chlorinated monoclinic HfO2(-111), with 2.3 terminal Cl and 6.9 bridging Cl per nm², one impact of a neutral 15 eV Ar atom, incident along the normal, aimed at a point 0.1 Å from the middle of the widest gap between the top atoms, on a line that passes 0.14 Å from O 0.6 Å below the top and 1.89 Å from Hf 0.1 Å below the top, slab at 0 K | r2SCAN molecular dynamics (remark: the total energy wasn't well conserved; one trajectory, not a mean) | maximum recoil energy of any O target atom: 2.55 eV | maximum recoil energy of any Hf target atom: 1.01 eV | maximum recoil energy of any Cl target atom: 0.87 eV